DFT results

| Formula | Space group | Functional | Magnetisation μ0M in r2SCAN [T] |
|---|---|---|---|
| Fe3GeTe2 | No. 194 | r²SCAN | 0.70 |
| CrGeI4 | P2/m | r²SCAN | 0.00 |